DFT results

r2SCAN on HSE06 geometries predicts that the Co_Ti defect in anatase titanium dioxide (charge 0, spin 1/2, about C2v symmetry, nucleus: Co with 6 O at 1.77 to 1.92 Å, part of the defect and with the most spin) (remark: not checked against measurements; a lower, rearranged state exists) has a quadrupolar coupling constant CQ of ⁵⁹Co of -131 MHz.